When a nearest-neighbor Nb_Hf–C_O pair in monoclinic hafnium(IV) oxide (space group No. 14) (charge -1, on the O site with 4 Hf at 2.14 to 2.25 Å, atom: Hf with 6 O at 2.05 to 2.27 Å and 1 C at 2.20 Å, 2.2 Å from the defect) is calculated with PBEsol ΔSCF on r2SCAN geometries (remark: such values missed their lab check, which had only other elements; the frozen core may make Hf's shifts 10 to 20% too large), the Hf 4f XPS chemical shift relative to the defect-free host is -0.80 eV.
When a nearest-neighbor P_Si–N_O pair in hafnon (hafnium(IV) silicate) (charge 0, atom: Hf with 1 N at 2.11 Å and 7 O at 2.12 to 2.30 Å, 2.1 Å from the defect) is calculated with PBEsol ΔSCF on r2SCAN geometries (remark: such values missed their lab check, which had only other elements; the frozen core may make Hf's shifts 10 to 20% too large), the Hf 4f XPS chemical shift relative to the defect-free host is -0.40 eV.
We ran PBEsol ΔSCF on HSE06 geometries on a Hf atom (bonded to 6 O at 1.94 to 2.59 Å and 1 Si at 2.96 Å; 2.0 Å from the defect's centre; 1.3 Å into the orthorhombic Hf0.5Zr0.5O2 from the interface) at an O vacancy (charge 0; 0.4 Å into the orthorhombic Hf0.5Zr0.5O2 from the interface) in a stack of o-phase Hf0.5Zr0.5O2(100) on an amorphous SiO2 layer (remark: atoms' shifts narrowly missed their lab check; one small model of the interface; the alloy is an ordered stand-in; the frozen core made Hf's shifts 21% too large in test molecules) and found that its Hf 4f core-level binding energy shift, referenced to the mean line inside orthorhombic Hf0.5Zr0.5O2 without the defect is -0.29 eV, its initial-state component of the Hf 4f BE shift with respect to the mean line in undefected orthorhombic Hf0.5Zr0.5O2 is -0.26 eV and its final-state binding-energy shift ΔE_final of Hf 4f w.r.t. the interior average of defect-free o-phase Hf0.5Zr0.5O2 is -0.03 eV.